First-principles data

Si-on-Ga substitution near the Si3N4/polar Al0.25Ga0.75N interfaces, 3.2 Å into the Al0.25Ga0.75N from interface 1, the metal face, (0001), of Al0.25Ga0.75N against Si3N4; r²SCAN (remark: one site in one model; shallow levels aren't counted); sole stable charge state within the Al0.25Ga0.75N band gap 1 e